Simulation summary

Cs₂MnHF₅ (space group I4mm) by revPBE (remark: doubtful: it includes the strain energy of another functional's geometry) → mixing energy relative to Cs₂MnF₆ and Cs₂MnH₆ in the Fm-3m structure -22.04 meV/atom